Simulation summary

At the r2SCAN+rVV10 level, monoclinic TlNa2K3Cl6 [C2/m] shows a mean Bader charge (K) of 0.84 e, a mean Bader charge (Na) of 0.89 e, a mean Bader charge (Tl) of 0.70 e and a mean Bader charge (Cl) of -0.84 e.
At the r2SCAN+U level, orthorhombic FeCsO2 shows a mean Bader charge (Cs) of 0.84 e, a mean Bader charge (Fe) of 1.77 e and a mean Bader charge (O) of -1.31 e.
According to r2SCAN, orthorhombic Cu14IrNi [Amm2] has a mean Bader charge (Ni) of 0.02 e, a mean Bader charge (Ir) of -0.68 e and a mean Bader charge (Cu) of 0.05 e.
According to r2SCAN, orthorhombic Ag8GeS6 [Pna21] has a mean Bader charge (Ag) of 0.40 e, a mean Bader charge (Ge) of 1.43 e and a mean Bader charge (S) of -0.77 e.
According to r2SCAN+U, La3CeO4Cl4 [Pmm2] has a mean Bader charge (La) of 2.13 e, a mean Bader charge (Ce) of 2.12 e, a mean Bader charge (O) of -1.34 e and a mean Bader charge (Cl) of -0.79 e.
At the r2SCAN+rVV10 level, monoclinic In2ZnTe2S2 [C2] shows a mean Bader charge (Zn) of 0.78 e, a mean Bader charge (In) of 1.06 e, a mean Bader charge (Te) of -0.52 e and a mean Bader charge (S) of -0.92 e.
According to r2SCAN+rVV10, tetragonal La2SbN [P4/nmm] has a mean Bader charge (La) of 1.71 e, a mean Bader charge (Sb) of -1.68 e and a mean Bader charge (N) of -1.75 e.
At the r2SCAN level, orthorhombic Zn2Ir3Hf [Cmmm] shows a mean Bader charge (Hf) of 1.85 e, a mean Bader charge (Ir) of -0.99 e and a mean Bader charge (Zn) of 0.55 e.
According to r2SCAN+U+rVV10, allochalcoselite (PbCu6O8Se2Cl5) has a mean Bader charge (Pb) of 1.43 e, a mean Bader charge (Cu) of 1.09 e, a mean Bader charge (Se) of 2.10 e, a mean Bader charge (Cl) of -0.63 e and a mean Bader charge (O) of -1.13 e.
According to r2SCAN+rVV10, monoclinic AgCeKSe3 [P21/m] has a mean Bader charge (K) of 0.82 e, a mean Bader charge (Ag) of 0.20 e, a mean Bader charge (Ce) of 1.83 e and a mean Bader charge (Se) of -0.95 e.
At the r2SCAN+rVV10 level, orthorhombic MgSrBaAsP [Cmc21] shows a mean Bader charge (Ba) of 1.26 e, a mean Bader charge (Sr) of 1.42 e, a mean Bader charge (Mg) of 1.56 e, a mean Bader charge (As) of -2.15 e and a mean Bader charge (P) of -2.09 e.
At the r2SCAN+U level, CrTiWO6 [P42nm] shows a mean Bader charge (Cr) of 1.93 e, a mean Bader charge (Ti) of 2.42 e, a mean Bader charge (W) of 2.92 e and a mean Bader charge (O) of -1.21 e.
At the r2SCAN level, trigonal Sn2ZrHf3C2 [P3m1] shows a mean Bader charge (Hf) of 1.65 e, a mean Bader charge (Zr) of 1.57 e, a mean Bader charge (Sn) of -0.99 e and a mean Bader charge (C) of -2.26 e.
At the r2SCAN level, tetragonal In8PdSc2 [P4/mmm] shows a mean Bader charge (Sc) of 1.38 e, a mean Bader charge (Pd) of -0.87 e and a mean Bader charge (In) of -0.24 e.
According to r2SCAN+U, rhombohedral SnMnO3 [R-3c] has a mean Bader charge (Mn) of 1.51 e, a mean Bader charge (Sn) of 2.60 e and a mean Bader charge (O) of -1.37 e.
According to r2SCAN+rVV10, monoclinic PaPmBa2S6 [P21/c] has a mean Bader charge (Ba) of 1.53 e, a mean Bader charge (Pm) of 1.95 e, a mean Bader charge (Pa) of 2.37 e and a mean Bader charge (S) of -1.23 e.
At the r2SCAN level, tetragonal Zn2Ni9Hf [P4/mmm] shows a mean Bader charge (Hf) of 1.59 e, a mean Bader charge (Ni) of -0.25 e and a mean Bader charge (Zn) of 0.31 e.
According to r2SCAN, rhombohedral Pt6Sr2SiP [R-3m] has a mean Bader charge (Sr) of 1.48 e, a mean Bader charge (Pt) of -0.75 e, a mean Bader charge (Si) of 1.46 e and a mean Bader charge (P) of 0.05 e.
According to r2SCAN+rVV10, monoclinic GeSi2As3 [C2/m] has a mean Bader charge (Ge) of 0.25 e, a mean Bader charge (Si) of 0.82 e and a mean Bader charge (As) of -0.63 e.
At the r2SCAN level, tetragonal Ga2Sc5Sb [I4/mcm] shows a mean Bader charge (Sc) of 1.31 e, a mean Bader charge (Ga) of -2.04 e and a mean Bader charge (Sb) of -2.24 e.
At the r2SCAN+rVV10 level, monoclinic C14H14CoN8O2 [P21/c] shows a mean Bader charge (Co) of 1.37 e, a mean Bader charge (C) of 0.28 e, a mean Bader charge (O) of -1.19 e, a mean Bader charge (N) of -0.52 e and a mean Bader charge (H) of 0.08 e.
At the r2SCAN+rVV10 level, Tl6SBr4 [P4/mnc] shows a mean Bader charge (Tl) of 0.61 e, a mean Bader charge (S) of -0.98 e and a mean Bader charge (Br) of -0.66 e.
According to r2SCAN, monoclinic NbZrCa2N4 [P2/m] has a mean Bader charge (Ca) of 1.39 e, a mean Bader charge (Zr) of 2.25 e, a mean Bader charge (Nb) of 2.22 e and a mean Bader charge (N) of -1.81 e.
At the r2SCAN level, tetragonal Sn4Pt3NiSr2 [P-4m2] shows a mean Bader charge (Sr) of 1.44 e, a mean Bader charge (Ni) of -0.36 e, a mean Bader charge (Pt) of -1.37 e and a mean Bader charge (Sn) of 0.40 e.
At the r2SCAN level, Hf4GeAs3 [P-3m1] shows a mean Bader charge (Hf) of 1.68 e, a mean Bader charge (Ge) of -1.79 e and a mean Bader charge (As) of -1.64 e.
According to r2SCAN, rhombohedral Sn2Ni3Mg2 [R3m] has a mean Bader charge (Mg) of 1.59 e, a mean Bader charge (Ni) of -0.86 e and a mean Bader charge (Sn) of -0.30 e.
At the r2SCAN level, monoclinic Sn2Ir2Ba2B [C2/m] shows a mean Bader charge (Ba) of 1.30 e, a mean Bader charge (Ir) of -1.37 e, a mean Bader charge (Sn) of -0.07 e and a mean Bader charge (B) of 0.28 e.
According to r2SCAN, L21 InTiCu2 has a mean Bader charge (Cu) of -0.65 e, a mean Bader charge (Ti) of 1.31 e and a mean Bader charge (In) of -0.01 e.
According to r2SCAN, orthorhombic PdNiNb [Cmcm] has a mean Bader charge (Nb) of 1.11 e, a mean Bader charge (Ni) of -0.58 e and a mean Bader charge (Pd) of -0.53 e.
At the r2SCAN level, tetragonal PtNiHf4 [I422] shows a mean Bader charge (Hf) of 0.89 e, a mean Bader charge (Ni) of -1.28 e and a mean Bader charge (Pt) of -2.26 e.
According to r2SCAN, tetragonal ordered V2W2.5Mo0.5 [P4/mmm] has a mean Bader charge (V) of 0.75 e, a mean Bader charge (W) of -0.60 e and a mean Bader charge (Mo) of 0.01 e.
According to r2SCAN, monoclinic Ga3Pd2Ca2 [C2/m] has a mean Bader charge (Ca) of 1.37 e, a mean Bader charge (Pd) of -1.14 e and a mean Bader charge (Ga) of -0.15 e.